Calculations on a Zn atom (bonded to 4 O; 3.91 Å from the defect) at interstitial H (charge +1; as a hydroxyl; nearest metals Ga at 2.4 Å, Zn at 2.4 Å, Zn at 2.5 Å, Zn at 2.9 Å and Zn at 3.0 Å) in amorphous Ga-Zn oxide (Ga:Zn = 1:2) with LAK on r²SCAN geometries (remark: such values missed their lab check; a learned potential made the glass; includes a lasting rearrangement of the glass) yield a quadrupole coupling C_Q of ⁶⁷Zn of 28.8 MHz.
Calculations on a Zn atom (bonded to 4 O at 1.87 to 2.09 Å) in Ga-Zn-O in the amorphous phase (Ga:Zn at. ratio 1:5) (quenched sample no. 7, free of defects) with HSE06 on r²SCAN geometries (remark: such values missed their lab check; a learned potential made the glass) yield a quadrupole coupling C_Q of ⁶⁷Zn of -27.2 MHz.